Calculated properties

1. Zr3Pd4As4 [Pm]: r2SCAN with spin-orbit coupling r2SCAN mean spin splitting at E_F 17 meV